Calculated properties

Within RPBE//rev-vdW-DF2, *Mo(N(CH₃)₂)4 → *Mo(CH₃NCH₂)(N(CH₃)₂)3 + *H over Si/Mo(110) (Si precoverage 14.3 atoms/nm²) (in-plane cell area 1.75 nm²) (remark: this method puts whole depositions too far uphill; includes a transfer of charge that depends on the cell, and is probably overstated; an adsorbed state may be short-lived; the surface itself rearranges) is found to have an energy of reaction with all species adsorbed separately of 0.18 eV.
The reaction F* + MoOCl4 → MoOFCl4* (bound by one of its O in the place of that F) on amorphous Al2O3 with 7.2 F per nm² (1.11 nm² cell) was studied in HSE06-D3(BJ)//r2SCAN+rVV10 (remark: r2SCAN+rVV10 missed its lab check on barriers; one patch of a glass that a learned potential made; the slab has a lower form), where its ΔE‡ relative to the separated reactants equals -0.14 eV.
The reaction AcOH → C2H3O2* + H* (by C-H scission; AcOH = acetic acid) on W(110) (clean surface) (A = 1.13 nm² per cell) was studied in RPBE//r2SCAN+rVV10 (remark: r2SCAN+rVV10 missed its lab check on barriers), where its ΔE‡ relative to the separated reactants equals 0.36 eV.
Within r²SCAN, an O atom (bonded to 1 In and 2 Ga at 1.92 to 2.14 Å) in InGaZnO₄ (amorphous, quench rate = 270 K/ps) (defect-free, melt-quenched sample 2) (remark: such values missed their lab check; a learned potential made the glass; the sign means little, as η is near 1) is found to have a ¹⁷O QCC (C_Q) of -3.39 MHz and a η_Q of 0.93.
Within DD-PBE0 on HSE06 geometries, the (Cᵢ–Hᵢ) defect complex in silicon (Si) (charge 0, spin 1/2, about C1 symmetry, nucleus: Si with 4 Si at 2.37 to 2.44 Å, 3.34 Å from the atom with the most spin) (remark: the isotropic part lacks core polarization) is found to have a ²⁹Si Fermi contact term of -58.7 MHz and a b(²⁹Si) (A∥ = a + 2b) of 2.03 MHz.
Within B2GP-PLYP-D3(BJ)//ωB97X-D3(BJ), dissociative electron capture by gaseous SnCl₂Br to give SnClBr + Cl⁻ (remark: not checked against measurements) is found to have a 0 K thermochemical limit for the reaction of -1.72 eV.
Within DD-PBE0 on r2SCAN geometries, an extra In atom in amorphous Al3O3N (Fermi level at mid-gap) (remark: not checked against measurements; a learned potential made the glass) is found to have a charge state with the lowest formation energy of 3 e.
The reaction O-H* + AlEt3 → O-AlEt2* + C2H6 (AlEt3 = triethylaluminium) on methylated amorphous SiO2 (a model of SiOCH), with 2.8 Si-CH3 and 1.4 OH per nm² (1.45 nm² cell, gas at 10 Pa) was studied in transition-state theory on ωB97M-V//r2SCAN+rVV10 (remark: r2SCAN+rVV10 missed its lab check on sticking probabilities; one patch of a glass that a learned potential made; the slab may have a lower form), where its log10 of net reaction events per site per second at 150 °C, disregarding competing reactions equals 4.4, its log10 of net reaction events per site per second at 250 °C, disregarding competing reactions equals 4.2, its log10 of net reaction events per site per second at 350 °C, disregarding competing reactions equals 3.6 and its log10 of net reaction events per site per second at 450 °C, disregarding competing reactions equals 2.9.
Within rev-vdW-DF2, *AlCl₂F → *AlClF + *Cl on the Al/Ir-terminated IrAl(110) facet is found to have a TS Al···Cl distance (bond cleavage) of 3.00 angstrom, a TS imaginary mode frequency with a frozen slab (absolute value) of 20 1/cm, a net adsorbate charge at the transition state from Bader analysis of -0.20 e and a zero-point vibrational energy correction to the forward reaction barrier of -0.01 eV.
Within r2SCAN+rVV10//rev-vdW-DF2, the reaction Ru(PhEt)(chd)* + O* → Ru(cyclo[C(CHCH3)CHCHCHCHCH])(chd)* + OH* on Ru(0001) precovered with 5.0 O per nm² (1.59 nm² cell, PhEt: ethylbenzene, chd: 1,3-cyclohexadiene) (remark: the same calculation in rev-vdW-DF2 missed its lab check on clean surfaces' barriers; the clean surface's cell may differ in width) is found to have a change in transition-state energy from the clean surface, with both energies relative to the gas of 0.84 eV.
Within r2SCAN + T-matrix and Boltzmann transport, a Nᵢ center in diamond (carbon) (charge state q = 0, spin S = 1/2) (remark: this method missed its lab check; leaves out scattering by the defect's spin or reorientation) is found to have a number density of defects degrading the 300 K lattice thermal conductivity by 10% of 2.6e+18 cm^-3 and a number density of defects degrading the 300 K lattice thermal conductivity by 50% of 4e+19 cm^-3.
Ni on In's site in bixbyite In2O3 (space group Ia-3) (charge -1, spin 1, on the In site with 6 O at a mean 2.18 Å, about S6 symmetry, nucleus: Ni with 6 O at 2.15 Å, part of the defect and with the most spin) was studied in PBEsol on HSE06 geometries (remark: not checked against measurements), where its NQCC of ⁶¹Ni equals 2.77 MHz.
An In atom (neighbours O at 2.05, 2.12, 2.18, 2.29, 2.31 and 2.54 Å; nearest metal In at 3.23 Å; 4.47 Å from the defect) at an O vacancy (charge +1; the missing O was bonded to 4 In; nearest metals In at 1.7 Å, In at 2.4 Å, In at 2.5 Å, In at 2.8 Å and Zn at 3.6 Å) in a-InZnO (In:Zn = 2:1) was studied in LAK on r2SCAN geometries (remark: a learned potential made the glass; it may ionize in a larger cell; this form is never the stable one in HSE06), where its local s spin magnetization inside the PAW sphere equals 0.002 electrons, its on-site p spin magnetisation within the PAW radius equals 0.000 electrons and its d-orbital spin population in the atom's PAW sphere equals 0.001 electrons.
NH₃ adsorbed on hydroxylated m-HfO₂(-111), 2.3 terminal + 2.3 bridging OH nm⁻² (adsorbed as the whole molecule, 0.76 per square nanometre) was studied in RPBE-D3//r2SCAN+rVV10 (remark: not checked against measurements), where its adsorption energy, negative when adsorption is favourable equals -1.26 eV.
An O atom (bonded to 1 Ga and 3 Zn; 2.63 Å from the defect) at an O vacancy (charge 0; the missing O was bonded to 1 Ga and 3 Zn; nearest metals Zn at 2.1 Å, Zn at 2.1 Å, Zn at 2.5 Å, Ga at 2.6 Å and Ga at 3.1 Å) in amorphous phase of In-Ga-Zn-O with 1:3:6 cation stoichiometry was studied in LAK on r2SCAN geometries (remark: such values missed their lab check; a learned potential made the glass), where its ¹⁷O QCC (C_Q) equals 4.14 MHz.
an O vacancy near the interface of amorphous HfO2 on amorphous SiO2 (5.5 Å into the amorphous HfO2 from interface 1, total charge +1, reaction: H in the O vacancy → the vacancy + H on a nearby anion) was studied in HISS + transition-state theory with a kT/h prefactor (remark: one path at one site in one model; not checked against measurements), where its log₁₀ of the forward reaction rate (s⁻¹) including zero-point energy at 125 °C equals -25.2 and its log₁₀ of the forward reaction rate (s⁻¹) including zero-point energy at 400 °C equals -9.4.